{"formula": "La-Ta co-doped m-Hf₀.₅Zr₀.₅O₂ (P21/c), 6.25 cat% La and 6.25 cat% Ta", "case": "coherent with the (001) plane of the polar phase at +2% biaxial strain, in its own most stable orientation, one SQS supercell (Hf₁₄Zr₁₄La₂Ta₂O₆₄)", "xc": "HSE06 on r2SCAN+rVV10 geometries", "remark": "not checked against measurements", "calculated band gap (counting any defect levels) [eV]": 5.2}
{"formula": "initially clean α-Al₂O₃(0001) surface with 5.1 O atoms per nm² each replaced by 2 Br", "case": "1.37 nm^2 surface supercell", "xc": "HSE06//r2SCAN+rVV10", "remark": "a rebuilt layer, which a real surface needn't reach", "highest occupied level of the slab's upper half (relative to vacuum) [eV]": -8.07, "lowest unoccupied level of the slab's upper half (relative to vacuum) [eV]": -3.61}
{"formula": "amorphous oxide of In and Ga in the atomic ratio 1:1", "case": "Ga atom (bonded to 4 O; 3.91 Å from the defect) at an O vacancy (charge 0; the missing O was bonded to 1 In and 2 Ga; nearest metals Ga at 1.4 Å, In at 1.9 Å, Ga at 2.2 Å, In at 3.6 Å and Ga at 3.7 Å)", "xc": "LAK on r2SCAN geometries", "remark": "such values missed their lab check; a learned potential made the glass", "quadrupole coupling C_Q of ⁷¹Ga [MHz]": -10.3}
{"formula": "antipolar orthorhombic (Pbca) ZrO₂ doped with 6.25 cat.% Ga, charge-compensated by oxygen vacancies on 1.56% of the O sites", "case": "coherent with the (001) plane of the polar phase at -3% biaxial strain, in its own most stable orientation, one SQS supercell (Zr₃₀Ga₂O₆₃)", "xc": "r2SCAN+rVV10", "mean Bader charge of Ga [e]": 2.00, "mean Bader charge of Zr [e]": 2.68, "mean Bader charge of O [e]": -1.34}
{"formula": "adsorbed tungsten cluster of 5 atoms on clean RuAl(110)", "case": "energetically preferred flat adsorption geometry", "xc": "GGA-PBEsol", "shortest W-W distance within the cluster [Å]": 2.40, "shortest distance to a surface Ru atom [Å]": 2.41, "net Bader charge on the cluster [e]": -0.31, "net Hirshfeld spin moment on the cluster [μB]": 0.0, "adhesion energy against the free cluster frozen in this shape (positive if bound) [eV]": 18.85}
{"formula": "antipolar orthorhombic (Pbca) HfO₂ co-doped with 6.25 cat.% Sc and 6.25 cat.% V", "case": "zero stress, one Hf₂₈Sc₂V₂O₆₄ special quasirandom structure (SQS)", "xc": "r2SCAN+rVV10", "effective coordination number of O": 3.4, "mean bond length of O [Å]": 2.108}
{"formula": "gas-phase dissociation BMe2(Me-amd) → BMe(Me-amd) + CH3", "case": "Me-amd: N,N'-dimethylacetamidinato", "xc": "r2SCAN-D4//ωB97X-D3(BJ)", "remark": "not checked against measurements", "bond dissociation energy at 0 K [eV]": 3.15}
{"formula": "H-transfer step from adsorbed CHC to the Rh(100) surface, CHC* → C2* + H*", "xc": "rev-vdW-DF2", "C-H distance in the transition state (breaking bond) [Å]": 1.63, "magnitude of the transition state's imaginary frequency (rigid slab) [cm-1]": 803, "net Bader charge on the adsorbate in the transition state [e]": -0.53, "zero-point correction to the forward barrier [eV]": -0.13}
{"formula": "one additional S atom incorporated in an amorphous Ti₃₇Al₂₇C₃₆ matrix", "case": "in one cell, at the highest saddle of the easiest endless path, with nearby atoms Al 2.39, Al 2.41, Ti 2.45, Ti 2.45, Ti 2.55, Al 2.74 Å away, without zero-point energy", "xc": "PBEsol on rescaled r2SCAN geometries", "remark": "not checked against measurements; a most stable site has a host atom moved to another place, and a lower one may have been missed; for H in metallic glasses such barriers are mostly above the measured ones; a learned potential made the glass", "activation energy of diffusion [eV]": 1.94}
{"formula": "perovskite cell of 8 SrHfO₃ units with 1 of its hafnium atoms replaced by cerium", "case": "space group P-1, zero stress", "xc": "DD-PBE0 on r2SCAN+rVV10 geometries", "remark": "not checked against measurements", "calculated band gap [eV]": 5.0}
{"formula": "adsorbed zinc cluster of 2 atoms on clean InP(110)", "case": "not reacted with the substrate", "xc": "GGA-PBEsol", "remark": "the same calculation in r2SCAN+rVV10 missed its lab check", "energy of the heaped or upright form less the flat-lying form [eV]": 0.54}
{"formula": "Pd/Nb(110) (single adatom)", "xc": "RPBE", "remark": "the same calculation in r2SCAN+rVV10 missed its lab check on barriers", "hopping diffusion barrier in the easiest direction [eV]": 0.412}